First-principles data

Crystal	Case	Method	Remark	Isotropic ¹⁷O hyperfine coupling [MHz]	Principal ¹⁷O hyperfine value (smallest in size) [MHz]	Principal ¹⁷O hyperfine value (middle in size) [MHz]	Principal ¹⁷O hyperfine value (largest in size) [MHz]
a-InGaZnO₄ model prepared by cooling at 3 K/ps	O atom (neighbours Zn at 2.03 Å (which has 4 O), Ga at 2.04 Å (5 O), In at 2.13 Å (4 O), Ga at 2.30 Å (4 O); 2.44 Å from the defect) at an O vacancy (charge +1; the missing O was bonded to 1 Ga and 2 Zn; nearest metals Ga at 1.5 Å, Zn at 2.0 Å, Zn at 2.0 Å, Ga at 2.9 Å and Ga at 3.0 Å)	LAK on r2SCAN geometries	not checked against measurements; a learned potential made the glass; this form is never the stable one in HSE06	-80.0	-69.0	-69.0	-103